First-principles data

crystal & system & method & remark & molecular adsorption energy (negative if bound) [eV] \\
\hline
a-HfO2 (6.7 OH/nm²) & trichloro(cyclopentadienyl)hafnium adsorbed on a full inhibitor layer of aniline (bound by aniline + OH* → C6H6N* + H2O; 4.2 per nm²), supercell area of 1.19 nm² & r2SCAN+rVV10 & not checked against measurements; one patch of a glass that a learned potential made & -0.59 \\